Calculated properties

According to PBEsol ΔSCF on r2SCAN+rVV10 geometries, a surface W atom (bonded to 10 W, and to Br of the adsorbate; level with the adsorbate-free surface's top heavy atom; one of 2 alike) beside intact adsorbed HBr on bare W(110) slab (surface coverage 0.88 nm⁻²) (remark: its lab check passed, but had no case like this; at best metastable, as a reacted form is lower) has a core-level W 4f7/2 binding energy (from the Fermi level, calibrated to one measured line) of 31.25 eV and a core-level W 4f7/2 binding-energy shift (relative to the substrate's own line) of -0.15 eV.